1. orthorhombic Hg<sub>2</sub>Zn<sub>3</sub>Se<sub>5</sub> (Imm2, orthorhombic): DFT (r2SCAN) formation energy -0.60 eV per atom
2. CsRb3Ca2H8 (Amm2): DFT (PBEsol) electron effective mass 0.77 electron masses
3. Bi2VSbO8 (I-4): DFT (r2SCAN) hole mass (harmonic mean over directions) 1.264 m_e, shear modulus (Hill average) 33.47 GPa, Young's modulus (Hill average) 92.75 GPa, Poisson's ratio (Hill average) 0.386, longitudinal speed of sound in a polycrystal 4.886 km/s, transverse speed of sound in a polycrystal 2.109 km/s
4. half-Heusler NbCoGe: RS-DDH calculated widest gap near the Fermi level 1.378 eV, calculated gap between filled and empty levels 1.378 eV
5. tetragonal ZrTi<sub>2</sub>V<sub>2</sub>N<sub>5</sub> (I4/mmm, tetragonal), (110) surface, t<sub>film</sub> = 8.5 Å: DFT (PBEsol) surface energy 1.23 J/m²
6. cubic Ti<sub>6</sub>Rh<sub>7</sub>Al<sub>16</sub> (Fm-3m, cubic): HISS density of states within about 0.4 eV of the Fermi level 0.398 states/eV per atom
7. trigonal SnPtS<sub>4</sub> (P3m1, trigonal): SCAN calculated widest gap near the Fermi level 0.994 eV, calculated gap between filled and empty levels 0.994 eV
8. tetragonal MoNi<sub>2</sub> (I4/mmm, tetragonal): r2SCAN+rVV10 density of states within about 0.2 eV of the Fermi level 0.968 states/eV per atom, mean Fermi velocity 3.370 10⁵ m/s
9. cubic HfPdCuIn (F-43m, cubic), Mn substitutional on Pd, on 1 of 8 sublattice sites: DFT (PBEsol) density of states within about 0.4 eV of the Fermi level 0.477 states/eV per atom, spin polarisation near the Fermi level -4.53 %, net spin moment of the cell 1.022 μB, largest spin moment on one atom 1.142 μB
10. tetragonal TiPt<sub>2</sub>Cu (P4/mmm, tetragonal), (110) surface, t<sub>film</sub> = 9.1 Å: hybrid DFT (HSE06) (remark: doubtful: it includes the strain energy of another functional's geometry) surface energy 1.51 J/m²
11. WMo2Ge4Si2 (Fmm2), (010) surface, 12.1 Å film: DFT (LDA) density of states within about 0.2 eV of the Fermi level 0.603 states/eV per atom
12. tetragonal Ti<sub>2</sub>NbRh<sub>3</sub> (P4/mmm, tetragonal), (110) surface, t<sub>film</sub> = 4.1 Å: hybrid DFT (HSE06) (remark: doubtful: it includes the strain energy of another functional's geometry) surface energy 2.13 J/m²
13. orthorhombic RbKMn<sub>2</sub>Cl<sub>6</sub> (Cmmm, orthorhombic): r2SCAN+rVV10 (remark: doubtful: it includes the strain energy of another functional's geometry) formation energy -1.94 eV per atom
14. hexagonal AlB<sub>2</sub> (P6/mmm, hexagonal), P substitutional on B, on 1 of 48 sublattice sites: HISS density of states within about 0.4 eV of the Fermi level 0.115 states/eV per atom
15. triclinic CsRb<sub>3</sub>Se<sub>12</sub> (P1, triclinic): hybrid DFT (HSE06) formation energy -0.58 eV per atom
16. hexagonal Zr<sub>3</sub>CuAl<sub>3</sub>Si<sub>2</sub> (P-62m, hexagonal), (10-10) surface, t<sub>film</sub> = 5.8 Å: TASK density of states within about 0.2 eV of the Fermi level 0.578 states/eV per atom
17. orthorhombic MnFe<sub>2</sub>Ge<sub>3</sub> (Cmmm, orthorhombic), In substitutional on Ge (site 2 of 2), on 1 of 18 sublattice sites: DFT (PBEsol) substitution energy 0.93 eV
18. Ca4Pd2Au (R-3m): vdW-DF3-opt1 density of states within about 0.2 eV of the Fermi level 0.447 states/eV per atom
19. trigonal Fe<sub>2</sub>Co<sub>2</sub>PtNi (P-3m1, trigonal), (10-10) surface, t<sub>film</sub> = 10.5 Å: BEEF-vdW (remark: doubtful: it includes the strain energy of another functional's geometry) surface energy 2.09 J/m²
20. cubic MgAuIn (F-43m, cubic), (110) surface, t<sub>film</sub> = 11.4 Å: DFT (PBEsol) (remark: doubtful) density of states within about 0.2 eV of the Fermi level 0.450 states/eV per atom
21. tetragonal Ba<sub>2</sub>Au<sub>4</sub>Zn<sub>3</sub>Ga (P-4m2, tetragonal): DFT (PBEsol) density of states within about 0.4 eV of the Fermi level 0.476 states/eV per atom
22. tetragonal Hf<sub>2</sub>MnPd<sub>9</sub> (P4/mmm, tetragonal), Nb substitutional on Hf, on 1 of 4 sublattice sites: hybrid DFT (HSE06) density of states within about 0.4 eV of the Fermi level 0.198 states/eV per atom, spin polarisation near the Fermi level 8.09 %, net spin moment of the cell 9.185 μB, largest spin moment on one atom 4.534 μB
23. triclinic Li<sub>3</sub>VOF<sub>5</sub> (P1, triclinic), Cr substitutional on vanadium, on 1 of 4 sublattice sites: DFT (PBEsol) substitution energy 2.04 eV
24. Sc3Si5 (P31m), neutral H interstitial, 24-atom cell, Sc-rich: hybrid DFT (HSE06) (remark: doubtful: it includes the strain energy of another functional's geometry) formation energy 0.21 eV
25. MgSc3Ir2, (110) film, about 9 Å thick (on the ordered crystal's own axes): DFT (LDA) calculated band gap 0.00 eV
26. orthorhombic Co<sub>4</sub>V<sub>2</sub>Si<sub>3</sub>Ge (Amm2, orthorhombic): PET-OMat-S (machine-learned potential) bulk modulus 181 GPa
27. monoclinic Ag<sub>3</sub>Cd<sub>2</sub>BiO<sub>6</sub> (C2/m, monoclinic), As substitutional on O (site 2 of 2), on 1 of 18 sublattice sites: DFT (r2SCAN) (remark: doubtful: the average over energy may be far from the value at the Fermi level itself, and can even change the other way) density of states within about 0.4 eV of the Fermi level 0.151 states/eV per atom
28. delafossite PdCoO2 (R-3m), Rh substituting for Pd, 14.3% Rh: hybrid DFT (HSE06) density of states within about 0.4 eV of the Fermi level 0.084 states/eV per atom
29. Al5As3Sb2 (Imm2): DFT (PBEsol) longitudinal speed of sound in a polycrystal 5.254 km/s, transverse speed of sound in a polycrystal 2.947 km/s, elastic Debye temperature 332.6 K
30. orthorhombic RbUAuSe<sub>3</sub> (Cmcm, orthorhombic), (110) surface, t<sub>film</sub> = 7.9 Å: DFT (r2SCAN) (remark: doubtful: it includes the strain energy of another functional's geometry) surface energy 0.46 J/m²
31. tetragonal BaMg<sub>2</sub>Au<sub>2</sub> (I4/mmm, tetragonal), Li substitutional on Au, on 1 of 10 sublattice sites: OFR2 density of states within about 0.4 eV of the Fermi level 0.523 states/eV per atom
32. hexagonal YInO<sub>3</sub> (P6<sub>3</sub>cm, hexagonal), Pb substitutional on Y (site 2 of 2), on 1 of 6 sublattice sites: DFT (PBEsol) net spin moment of the cell 0.938 μB, largest spin moment on one atom 0.225 μB